DFT results

With N12, we obtain for a sheet of CdGeBr4 (space group C2/m) (2 layers) an electron affinity of 3.71 eV.

Calculations on the Cs2SrZn2S4(0 1 0) surface (space group C2/m, #12) (8.1 Å thick) with GGA-PBEsol yield an electron affinity of 2.43 eV.

Calculations on a sheet of CrSeBr (space group Pmmn) (1 layer) with r2SCAN+rVV10 yield an electron affinity of 5.66 eV.

With HSE06+D3, we obtain for a 2D form of KPb2C2O6F (space group P63/mmc, #194) (1L nanosheet) an electron affinity of 1.63 eV.

With HSE, we obtain for the wolframite-type GaNbO4(0 0 1) surface (7.4 Å thick) an electron affinity of 3.52 eV.

Calculations on a (001) film of Tl2ZrBr6 (about 12 Å thick (on the ordered crystal's own axes), with I for the outermost Br) with HSE yield an electron affinity of 3.62 eV.

Calculations on a 2D form of ZrSe2Cl2 with r²SCAN yield an electron affinity of 4.38 eV.

Calculations on the MnGa2O4(0 1 0) surface (space group C2/m, #12) (7.5 Å thick) with BEEF-vdW (remark: not the ground state) yield an electron affinity of 4.24 eV.

With LDA, we obtain for a 2D form of MgBi2Te4 (space group R-3m, #166) (2 layers thick) an electron affinity of 4.30 eV.

With PBEsol+D3(BJ), we obtain for the (11-20) surface of MgBeSe2 (space group P3m1) (9.7 Å film) an electron affinity of 2.96 eV.

With rSCAN, we obtain for the BaPbCl4(1 0 1) surface (space group P4/mmm, #123) (4.1 Å thick) an electron affinity of 3.69 eV.

Calculations on the ordered In0.4Ga0.4Al0.2As(1 0 0) surface (space group I-4m2, #119) (4.1 Å thick) with HSE12s+SOC yield an electron affinity of 3.56 eV.

Calculations on the ordered Sn0.5Ge0.5Se0.5Te0.5(11-20) surface (space group R3m, #160) (6.3 Å thick) with r²SCAN yield an electron affinity of 4.19 eV.

With LDA, we obtain for the YAgSe2(11-20) surface (space group P-3m1, #164) (16.1 Å thick) an electron affinity of 4.12 eV.

Calculations on the CsH2N(1 1 0) surface (space group P21/m, #11) (9.6 Å thick) with SCAN yield an electron affinity of 0.73 eV.

Calculations on the ordered Ba0.25Ca0.75Se(1 1 0) surface (space group P4/mmm, #123) (9.2 Å thick) with EV93 yield an electron affinity of 1.59 eV.

Calculations on a 2D form of TeO3 (space group C2/m, #12) (1L nanosheet) with r2SCAN+D3(BJ) yield an electron affinity of 6.24 eV.

With LDA, we obtain for the ilmenite ZnSnO3(11-20) surface (8.0 Å thick) an electron affinity of 5.96 eV.

Calculations on the Li2SnO3(1 0 0) surface (space group Cmc21, #36) (15.1 Å thick) with LDA yield an electron affinity of 4.35 eV.

Calculations on the ordered CdS0.2Te0.8(1 0 0) surface (space group Imm2, #44) (9.0 Å thick) with GGA-PBEsol yield an electron affinity of 3.94 eV.

With HISS, we obtain for the InMnGaF6(11-20) surface (space group P312, #149) (5.4 Å thick) an electron affinity of 1.84 eV.

Calculations on a sheet of NbS2Br2 (space group C2/m) (2 layers) with LDA yield an electron affinity of 4.28 eV.

Calculations on the GaBN2(11-20) surface (space group P3m1, #156) (4.3 Å thick) with mTASK yield an electron affinity of 2.19 eV.

Calculations on the SnGe2(0 0 1) surface (space group I41/amd, #141) (hydrogen-terminated film, 9.0 Å thick) with r²SCAN yield an electron affinity of 4.00 eV.